Simulation summary

r2SCAN run on Ba3Ag2In4 intermetallic [C2/m] finished: hyperbolic bandwidth = 0.00 eV, mean ε2 over 800–2500 nm (interband only, no Drude term) = 36